Calculated properties

chalcopyrite BeGeP2 by the Bethe-Salpeter equation for an X-ray absorption spectrum (on r2SCAN's bands) => BSE absorption cross-section at the first P K-edge peak 0.30 Mb